DFT results

* reaction Ru(dmbd)(CO)3* + O* → Ru(CH3C(CH2)C(CH2)CH2)(CO)3* + OH* on Ru(10-15), dmbd: 2,3-dimethylbutadiene: rev-vdW-DF2 (remark: the barrier may be too low, as DFT didn't follow the whole path; a much lower path may exist) C-H bond length in the transition state (breaking bond) 1.68 Å, transition-state H–O distance for the bond being formed 1.06 Å, ν_imag of the transition state (magnitude, slab frozen) 159 cm^-1, net charge on the adsorbate at the saddle point (Bader partitioning) -2.06 e, zero-point energy contribution to the forward activation barrier -0.10 eV
* CHCHCCHCH on Co/Si-terminated CoSi₂(110): r2SCAN+rVV10//rev-vdW-DF2 (remark: the same calculation in rev-vdW-DF2 missed its lab check) E_f (vs. CH₄(g), H₂(g)) 4.84 eV
* amorphous In-Ga-Zn oxide (In:Ga:Zn = 2:1:1), In atom (bonded to 6 O; 2.70 Å from the defect) at interstitial H (charge +1; as a hydroxyl; nearest metals In at 2.7 Å, In at 2.7 Å, In at 2.8 Å, In at 3.2 Å and Ga at 3.4 Å): LAK on r2SCAN geometries (remark: such values missed their lab check, which had only other elements; a learned potential made the glass) ¹¹⁵In nuclear quadrupole coupling constant (C_Q) 140 MHz
* amorphous WO3 with 4.1 OH per nm² (a model of tungsten's native oxide), reaction O-H* + MoO2Cl2 → O-MoO2Cl* + HCl at a full inhibitor layer of bis(dimethylamino)dimethylsilane (bound by SiMe2(NMe2)2 + 2 H* → SiC4H13N* + C2H7N; 2.0 per nm²), less one molecule per cell,, 1.46 nm² cell: rev-vdW-DF2//r2SCAN+rVV10 (remark: not checked against measurements; from a constrained structure, not a true saddle; one patch of a glass that a learned potential made) TS energy relative to separated reactants -0.67 eV, activation barrier from the adsorbed state 0.47 eV, shift of the transition-state energy by the inhibitor, inhibited less uninhibited surface, each at its best site -0.56 eV
* Ge, nearest-neighbor P(Ge)–Fᵢ pair, at the measured lattice, charge 0, atom: P with 4 Ge at 2.40 to 2.62 Å, part of the defect: r2SCAN ΔSCF (remark: such values missed their lab check, which had only other elements; one k-point can split like atoms by about 0.3 eV) P 2p binding energy minus that of phosphorus substituting for germanium in charge state +1 -0.59 eV, initial-state component of the P 2p XPS chemical shift, referenced to phosphorus substituting for germanium in the +1 charge state -0.59 eV, final-state screening term in ΔEB(P 2p) relative to P_Ge(q = +1) 0.00 eV
* ZnO(101̄0) (wurtzite, P6_3mc, clean surface), etch step COF2(g) → COF (on 1 O and 1 Zn) + F (on 2 Zn) (COF2 breaking its C-F bond), A_cell = 1.34 nm²: rev-vdW-DF2//r2SCAN+rVV10 (remark: not checked against measurements; the path starts from an adduct; the saddle covers only a later part of the step; the saddle covers only part of the step) reverse activation energy 1.05 eV
* InGaZnO4 (P2/m), Hf on In's site next to a vacancy of Ga, Ga and Zn ordered in rows, charge -1, spin 1/2, on the In site with 6 O at a mean 2.19 Å, about C1 symmetry, nucleus: O with 2 Zn at 1.96 Å and 1 Ga at 2.17 Å, with the most spin: HSE06 hybrid DFT p-orbital spin population in the atom's PAW sphere 0.699 electrons
* HCO(ads) → CH(ads) + O(ads) on Al-terminated γ-TiAl(110): harmonic transition-state theory on RPBE//rev-vdW-DF2 log10(kf/s⁻¹) at 200 °C 10.8, log10(kf/s⁻¹) at 300 °C 11.2, log10(kf/s⁻¹) at 400 °C 11.6, log10(k_rev/s⁻¹) at 300 °C, per site at unit coverages -7.5
* solid Ga(dmap)2(Me), molecular solid, P1̄, 2 f.u. per primitive cell: rev-vdW-DF2 closest intermolecular Ga···C contact 4.27 Å
* CH₃CH₂CH₂CH₃/HfSi(210) (Si termination, lattice parameters b < c < a): rev-vdW-DF2 (remark: this method missed its lab check) adsorption energy E_ads (negative = bound) -0.55 eV, E_f (vs. CH₄(g), H₂(g)) 1.41 eV
* clean (111) facet of Cu, reaction Hf(NMe2)4 → Hf(NMe2)3* + NMe2* (Hf(NMe2)4 = tetrakis(dimethylamido)hafnium) at a full inhibitor layer of hexanethiol (bound by HexSH → C6H13S* + ½ H2; 6.1 per nm²), in-plane cell area 1.48 nm²: rev-vdW-DF2//r2SCAN+rVV10 (remark: not checked against measurements; a surface atom is drawn up, over an unknown barrier; from a constrained structure, not a true saddle; its electronic state is in doubt) TS energy relative to separated reactants 3.28 eV, activation barrier from the adsorbed state 3.67 eV
* indium gallium oxide (amorphous, 1 In per 2 Ga), O atom (bonded to 2 Ga; 3.71 Å from the defect) at interstitial H (charge -1; as a hydroxyl; nearest metals In at 2.6 Å, In at 2.7 Å, Ga at 2.9 Å, Ga at 3.0 Å and Ga at 3.2 Å): HSE06 on r2SCAN geometries (remark: such values missed their lab check; a learned potential made the glass; metals trap two of the electrons, and in HSE06 such forms are almost never as stable as charge +1; includes a lasting rearrangement of the glass) ¹⁷O quadrupolar coupling constant C_Q 5.60 MHz
* one extra Pb atom in porous carbon-doped silicon oxide (SiCOH) with two methyl groups for each three Si, midgap Fermi level: r2SCAN meta-GGA (remark: not checked against measurements; the glass is a bond-switching model; a higher charge may be more stable) most stable charge state 1 e
* beta-Si3N4 (P63/m), B on Si's site next to O on N's site, charge -1, spin 1/2, on the N site with 3 Si at a mean 1.74 Å, about C1 symmetry, nucleus: Si with 4 N at 1.72 to 1.76 Å, 3.1 Å from the atom with the most spin: r2SCAN on HSE06 geometries (remark: this charge is never the stable one) atomic spin population (Voronoi partitioning) 0.026 electrons
* silicon (111) surface, initially bare with a (2×2) adatom and rest-atom structure, with 11.7 × 10¹⁴ H atoms/cm² adsorbed, removal of one surface atom as SiH4(g), 1.53 nm² slab cell: rev-vdW-DF2//r2SCAN+rVV10 (remark: not checked against measurements; a rebuilt layer, which a real surface needn't reach; an upper bound) lowest-energy removal cost among the sites examined, any ligands taken off the surface 2.54 eV
* a shorted capacitor of tetragonal (P4mm) BaTiO3 (001) between Ir(001) electrodes, 16 cation planes thick, ending in TiO2 below and BaO above, fcc Ir strained to fit the film, abrupt single-domain model, polarized toward the top interface, at the interface that the polarization points away from: r2SCAN+rVV10 (remark: not checked against measurements) surface density of contacts between the film's O and the electrode's Ir 12.7 per nm², d_min(O_film–Ir_electrode) 2.05 Å, average O–Ir contact length (O in the film, Ir in the electrode) 2.05 Å, surface density of contacts between the film's Ti and the electrode's Ir 25.4 per nm², d_min(Ti_film–Ir_electrode) 2.89 Å, average Ti–Ir contact length (Ti in the film, Ir in the electrode) 2.89 Å
* α-cristobalite SiO2(101) with 4.9 single silanols per nm², etch step (*O)2HfF2 + HF(g) → (*O)HfF3 + *OH (HF breaking the Hf-O back bond; once the site has reacted with 1 HF; Hf in place of the reacting Si atom; the site also has a dative bond to *OH), 1.63 nm² cell: HSE06-D3(BJ)//r2SCAN+rVV10 (remark: the saddle covers only part of the step) calculated band gap of the thin slab at the transition state, including surface states 7.73 eV
* gas-phase dissociative ionization e⁻ + HfCl4(NMe3) → HfCl3(NMe3)⁺ + Cl + 2 e⁻: ωB97M-V//ωB97X-D3(BJ) (remark: not checked against measurements) thermodynamic energy threshold E_thr at 0 K 10.49 eV
* 12.5% Ce-substituted polar orthorhombic ZrO₂ (space group Pca21), clustered dopant configuration, no applied stress or strain, modeled with a Zr₂₈Ce₄O₆₄ cell: HSE06 hybrid DFT mean static relative permittivity at constant strain 27.8, static dielectric tensor component ε11 at fixed strain, with 1 along the long axis a 22.8, ε22(0), electronic plus ionic, at fixed strain 29.1, κ along the polar axis c (static, fixed strain) 31.5
* wurtzite AlN(0001) thin-film capacitor with its top and bottom Pd(111) electrodes shorted together, 8 cation planes thick, fcc Pd strained to fit the film, abrupt single-domain model, at the interface that the polarization points toward: r2SCAN+rVV10 (remark: not checked against measurements) surface density of contacts between the film's Al and the electrode's Pd 28.0 per nm², d_min(Al_film–Pd_electrode) 2.43 Å, average Al–Pd contact length (Al in the film, Pd in the electrode) 2.68 Å
* amorphous HfO2 with 6.7 OH per nm², MoCl5 adsorbed on a full inhibitor layer of acetic acid (bound by AcOH + OH* → C2H3O2* + H2O; 6.7 per nm²), less one molecule per cell,, 1.19 nm² cell, gas at 10 Pa: transition-state theory on optB88-vdW//r2SCAN+rVV10 (remark: not checked against measurements; one patch of a glass that a learned potential made; with estimated vibrations) common logarithm of the fraction of sites occupied by the intact molecule at equilibrium at 400 °C, disregarding reactions -4.3
* indium gallium oxide (amorphous, 1 In per 1 Ga), Ga atom (bonded to 4 O at 1.84 to 1.89 Å), pristine, quenched model 2: HSE06 on r2SCAN geometries (remark: such values missed their lab check; a learned potential made the glass) ⁷¹Ga quadrupole coupling constant (C_Q) 10.9 MHz
* the gas-phase dissociative electron attachment e⁻ + InH3(OH2) → InH2(OH2) + H⁻: CCSD(T)//ωB97X-D3(BJ) (remark: not checked against measurements) thermodynamic energy threshold E_thr at 0 K 2.40 eV
* bare W(110), reaction Ru(EtCp)2 → Ru(EtCp)* + EtCp* (Ru(EtCp)2 = bis(ethylcyclopentadienyl)ruthenium) at a full inhibitor layer of acetic acid (bound by AcOH → C2H3O2* + ½ H2; 7.4 per nm²), 1.48 nm² cell: optB88-vdW//r2SCAN+rVV10 (remark: not checked against measurements; a surface atom is drawn up, over an unknown barrier; from a constrained structure, not a true saddle; its electronic state is in doubt; the inhibitors move aside, over an unknown barrier) TS energy relative to separated reactants 9.32 eV, activation barrier from the adsorbed state 10.05 eV, shift of the transition-state energy by the inhibitor, inhibited less uninhibited surface, each at its best site 12.08 eV